Compound  Space group  Case  Functional  Remark  Result
triclinic Hf6 Ir5 Rh1  P$\bar{1}$, #2  Ir$_{\mathrm{Hf}}^{×}$ defect (site 1 of 3), 24-site supercell  PBEsol  -  density of states within about 0.4 eV of the Fermi level 0.526 states/eV per atom
B2 ScIr(110) surface  Pm$\bar{3}$m, #221  slab thickness = 9.0 Å  HISS  doubtful  work function 4.22 eV